HSE06 run on Ti13Se24 (P-1) finished: calculated VBM–CBM gap = 0.00 eV
HSE06 run on Hf2FeAs2 (P63/mmc) finished: calculated VBM–CBM gap = 0.00 eV
r2SCAN run on Sc4AsSe3 (I4/mmm) finished: calculated VBM–CBM gap = 0.00 eV
HSE06 run on Na3O2H (Ima2) finished: calculated VBM–CBM gap = 2.75 eV
HSE06 run on UMo5O16 (P2) finished: calculated VBM–CBM gap = 1.68 eV
HSE06 run on C11H10BrN3O (P-1) finished: calculated VBM–CBM gap = 4.34 eV
r2SCAN run on Zn4Ni15Ge (P4/mmm) finished: calculated VBM–CBM gap = 0.00 eV
HSE06 run on C12H8Cl2N4Ni (Fdd2) finished: calculated VBM–CBM gap = 3.41 eV
r2SCAN run on IrRhMg4Si2 (P-6m2) finished: calculated VBM–CBM gap = 0.00 eV
HSE06 run on Pb2Y2La2C (I4/mmm) finished: calculated VBM–CBM gap = 0.00 eV
HSE06 run on RuMgF6 (R-3) finished: calculated VBM–CBM gap = 2.54 eV
r2SCAN run on RbKN2O6 (C2/c) finished: calculated VBM–CBM gap = 3.67 eV
r2SCAN run on Ga2Pd7Sr3 (R-3m) finished: calculated VBM–CBM gap = 0.00 eV
GW (G₀W₀@r2SCAN) run on orthorhombic distrontium germanide finished: calculated VBM–CBM gap = 0.95 eV
HSE06 run on Fe4TaY (F-43m) finished: calculated VBM–CBM gap = 0.00 eV
HSE06 run on CsNaTcBr6 (P-31c) finished: calculated VBM–CBM gap = 3.00 eV